First-principles data

P vacancy near the HfO₂/In-terminated InP(001) interface, at 8.0 Å into InP off interface 1, the cation-terminated InP (001) upper face bordering HfO₂, with bonds to 4 In / HISS (remark: one site in one model; a metastable level in HSE06; the same calculation in HSE06 missed its lab check) / 0/-1 CTL relative to the InP VBM 1.22 eV
interstitial H near the Al₂O₃/In-terminated InP(001) interface, 6.1 Å into the InP from interface 2, the lower cation-terminated (001) face of InP against Al2O3, bonded to 1 P at charge +1, bonded to 1 In at charge -1 / r²SCAN (remark: one site in one model; a metastable level in HSE06; its depth differs with its charge; the same calculation in HSE06 missed its lab check) / 0/-1 CTL relative to the InP VBM 0.82 eV